Computed values

Q: What does r²SCAN with semicore states give for an O atom (bonded to 1 In, 1 Ga and 2 Zn at 1.87 to 2.48 Å) in amorphous InGaZnO4 of low density (5.53 g/cm³) (defect-free, quenched sample 2) (remark: such values missed their lab check; a learned potential made the glass)?
A: The ¹⁷O QCC (C_Q) is 3.31 MHz.